DFT results

β-Si3N4, oxygen interstitial defect paired with an oxygen interstitial defect, net magnetization 0 μB (q = 0), 1 μB (q = -1), metastable geometry for q = 0 by HISS (remark: such values missed their lab check) => relaxation energy in charge state 0, from the equilibrium geometry of charge state -1 1.35 eV, Huang–Rhys S of the final charge state 0 after a vertical transition at the geometry of charge state -1 25, accepting-mode phonon energy ħΩ for charge state 0, along the 0/-1 configuration coordinate 49 meV, relaxation energy in charge state -1, from the equilibrium geometry of charge state 0 1.25 eV, Huang–Rhys S of the final charge state -1 after a vertical transition at the geometry of charge state 0 23, accepting-mode phonon energy ħΩ for charge state -1, along the 0/-1 configuration coordinate 49 meV